DFT results

compound & symmetry & case & theory & remark & minimum interatomic distance r_min for F-F pairs [Å] & minimum F–Al nearest-neighbor distance [Å] & minimum interatomic distance r_min for Al-Al pairs [Å] \\
\hline
Al & Fm3̄m & random distribution of F on the Al sublattice, 12.0 per 100 lattice sites & DFT-PBEsol & the lattice partly rebuilt itself on relaxing & 2.29 & 1.78 & 2.61 \\